DFT results

Within r2SCAN with HSE06 band edges, the Mn_{Cu} defect in AgCuAl2S4 (space group I-42m) (at the chemical potential limit most favorable to the defect) is found to have a formation energy (charge +1, Fermi level at VBM) of -0.68 eV.
Holes in the valence band of LiYSiO4 (space group P21/c) was studied in r2SCAN + spin-orbit coupling, where its maximum power factor divided by relaxation time at 600 K equals 11 ×10¹⁰ W/(m K² s) and its maximum power factor divided by relaxation time at 900 K equals 14 ×10¹⁰ W/(m K² s).
Within r²SCAN, alpha-GeTe (space group R3m) is found to have a c33 of 31.0 GPa, a c44 of 27.1 GPa and a c66 of 35.5 GPa.
RbNa2Ge2Br7 (space group Imm2) was studied in r2SCAN+rVV10 shifted to the HSE06 gap, where its α_dir(589 nm) equals 5.2 per μm.